Computed values

Task: estimate the HSE06 hybrid DFT result for S on O's site next to Ti on Hf's site in monoclinic HfO2 (P21/c) (charge -2, spin 1, on the O site with 3 Hf at a mean 2.08 Å, about C1 symmetry, nucleus: S with 1 Ti at 2.33 Å and 3 Hf at 2.36 to 3.07 Å, part of the defect, 2.33 Å from the atom with the most spin) (remark: the isotropic part lacks core polarization).
Answer: isotropic hyperfine parameter a for ³³S -5.98 MHz and ³³S axial hyperfine coupling constant b (where A∥ = a + 2b) 0.24 MHz

Q: What does HSE06 hybrid DFT give for a pair made of a substitutional S impurity at the N site and an Al vacancy in wurtzite aluminium nitride (charge +1, spin 3/2, about Cs symmetry, nucleus: S with 3 Al at 2.26 to 2.30 Å, part of the defect, 2.93 Å from the atom with the most spin) (remark: the ground state is unsure; the isotropic part lacks core polarization)?
A: The isotropic hyperfine parameter a for ³³S is 33.3 MHz and the ³³S axial hyperfine coupling constant b (where A∥ = a + 2b) is 3.46 MHz.